Q: What does ωB97X-D3(BJ) give for gaseous Y(NH2)(NEtMe)2⁺ (doublet, rearranged, cation of: amidobis(ethylmethylamido)yttrium)?
A: The Y-N distance (min.) is 2.087 Å.

Task: estimate the optB88-vdW on rev-vdW-DF2 geometries result for an ordered monolayer of the amine C6H7N (R-NH2 → RNH2*, R = phenyl) on uncoated ZrN(100) substrate (4.77 molecules per nm², 2 per cell) (remark: not checked against measurements).
Answer: ΔE_rxn per molecule (vs uncoated surface + gas, negative if favourable) -1.25 eV

Q: What does HSE06 give for a W dopant on a Mg site in MgZnO2 (space group Pmc21) (an ordered alloy, with the pure elements as reservoirs) (remark: a hybrid suits this metal reservoir poorly; not checked against measurements)?
A: The formation energy with the Fermi level at midgap is 3.17 eV, the favoured charge state with the Fermi energy at the middle of the band gap is 2 e, the formation energy in the +4 charge state with the Fermi level at the valence band maximum is -3.97 eV, the formation energy in the +3 charge state with the Fermi level at the valence band maximum is -2.60 eV, the formation energy in the +2 charge state with the Fermi level at the valence band maximum is -0.69 eV and the formation energy in the +1 charge state with the Fermi level at the valence band maximum is 2.90 eV.

Task: estimate the r²SCAN result for an ordered alloy with Be substituting for 1 of 16 W atoms in W (space group Im-3m) (neutral W15Be cell of symmetry Pm-3m, in tension along [100], other stresses relaxed).
Answer: lateral strain normal to both the tensile axis and [010] at 15% elongation -4.8 % and lateral strain normal to both the tensile axis and [010] at 17.5% elongation -5.8 %

Task: estimate the HISS result for interstitial O near the interfaces of the HfO2/SiO2/Si(001) structure (2.7 Å into the amorphous SiO2 from interface 2, the first interface of SiO2 with HfO2, bonded to 2 Si at charge -1, bonded to 2 Si at charge -2) (remark: one site in one model; its rebonding leaves an atom further out short of a bond; not converged with the cell's size; the same calculation in HSE06 missed its lab check).
Answer: Fermi energy relative to the Si VBM at which charge states -1 and -2 are equally stable 1.19 eV

Q: What does r2SCAN ΔSCF give for a complex of a N dopant on a P site and a Zn dopant on a Ga site in zinc-blende GaP (space group F-43m) (charge -1, atom: Zn with 1 N at 2.13 Å and 3 P at 2.41 Å, part of the defect) (remark: such values missed their lab check, which had only other elements; one k-point can split like atoms by about 0.3 eV)?
A: The Zn 2p core-level shift with respect to Zn_Ga in the -1 charge state is 0.13 eV, the Zn 2p BE shift due to initial-state effects, relative to the Zn-on-Ga defect at q = -1 is -0.20 eV and the final-state relaxation contribution to the Zn 2p BE shift (reference: Zn on the Ga sublattice at charge -1) is 0.33 eV.

Task: estimate the RPBE-D3//r2SCAN+rVV10 result for GaMe3 adsorbed on Ge(110), with one H on each top Ge atom (coverage 0.74 per nm², intact) (remark: not checked against measurements).
Answer: adsorbate binding energy Eb (more negative = stronger binding) -0.40 eV

Q: What does r2SCAN+rVV10 give for antipolar orthorhombic (Pbca) HfO2 with Gd on 6.25% of the cation sites and compensating vacancies on 1.56% of the O sites (clamped to the polar phase's (001) plane at -3% biaxial strain, in its own lowest orientation, one quasi-random Hf30Gd2O63 cell)?
A: The effective coordination of Gd atoms is 6.9, the average bond distance of Gd to its bonded neighbors is 2.306 Å, the effective coordination of Hf atoms is 6.6, the average bond distance of Hf to its bonded neighbors is 2.121 Å, the effective coordination of O atoms is 3.4 and the average bond distance of O to its bonded neighbors is 2.125 Å.

Task: estimate the RPBE-D3//r2SCAN+rVV10 result for CoCp(CO)2 adsorbed on GaN(0001), with NH2 on three in four of the top Ga atoms and NH3 on the rest (coverage 0.95 per nm², intact) (remark: not checked against measurements; the slab has an unscreened polarization field).
Answer: adsorbate binding energy Eb (more negative = stronger binding) -0.57 eV

Task: estimate the r2SCAN+rVV10//rev-vdW-DF2 result for the reaction HfCp2(NH)Cl2* → Hf(HCl)Cp2NCl* on Hf/N-terminated HfN(100) (remark: this method puts whole depositions too far uphill).
Answer: energy change of the surface reaction, each species adsorbed on its own 2.84 eV

Q: What does r2SCAN+rVV10 give for a gain peak (mostly the scissor of NH2 bonded to two Hf) in the infrared difference spectrum (after less before, reacting groups only, field normal to the surface, 20 cm-1 line width) of the step N-H* + HfCl4 → N-HfCl3* + HCl on aminated monoclinic-phase HfO2(001) surface with 3.8 nm⁻² bridging NH2 plus 3.8 nm⁻² bridging OH (1.1 nm² cell) (remark: not checked against measurements; the product may have lower forms)?
A: The infrared intensity per cell of a single line as high as the gain peak is 5.4 km/mol.

Task: estimate the r²SCAN result for a complex of an Y dopant on an Al site and a vacant O site in α-Al2O3 (charge +2).
Answer: Bader charge of one O atom 2.8 Å from the defect center -1.67 e, Bader charge of one Al atom 2.8 Å from the defect center 2.48 e, Bader charge of one O atom 3.1 Å from the defect center -1.58 e, Bader charge of one O atom 3.2 Å from the defect center -1.69 e, Bader charge of one Al atom 3.4 Å from the defect center 2.46 e and Bader charge of one O atom 3.6 Å from the defect center (lower value of the 2 types at that distance) -1.67 e